DFT results

Within r²SCAN, amorphous gallium zinc oxide (5:1 Ga:Zn) with one O replaced by F (charge +1, as a fluoride ion, with F bonded to Ga at 1.85 Å, Ga at 2.04 Å) (remark: a learned potential made the glass) is found to have a highest harmonic wavenumber of the defect's atoms, with the host held of 460 cm-1 and a Bader charge of that F of -0.76 e.

F interstitial in amorphous In-Zn-O (In:Zn = 2:1) (charge -1, as a fluoride ion, with F bonded to Zn at 2.07 Å, In at 2.12 Å, Zn at 2.49 Å) was studied in r²SCAN (remark: a learned potential made the glass), where its highest harmonic wavenumber of the defect's atoms, with the host held equals 423 cm-1 and its Bader charge of that F equals -0.81 e.